otherwise H-terminated Si(001)-2×1, band of the umbrella of SnH3 bonded to Ge (one mode per cell) at the reacting site after the step SnH4(g) → SnH3* + H* (at the two atoms of one dimer (bare Ge and bare Ge)), lateral cell size 2.4 nm² by r2SCAN+rVV10 (remark: the product may have lower forms) => harmonic frequency 650 cm-1, ν̃_harm with H replaced by ²H 464 cm-1
amorphous SiO$_2$ surface model (OH coverage = 4.1 nm⁻²), band of the O-H stretch of hydrogen-bonded OH bonded to Si (the lower in wavenumber of 2 such; one mode per cell) at the reacting site before the step O-H* + SiMe3(NMe2) → O-SiMe2(NMe2)* + CH4, lateral cell size 1.5 nm² by r2SCAN+rVV10 (remark: such values missed their lab check in r2SCAN+rVV10; one small patch, and a learned potential made the glass) => harmonic frequency 3443 cm-1, ν̃_harm with H replaced by ²H 2510 cm-1